C₁₇H₁₆N₂ (I4₁, no. 80) | r2SCAN+rVV10 shifted to the HSE06 gap | refractive index at 589 nm (across c) 1.70 | refractive index at 589 nm (along c) 1.91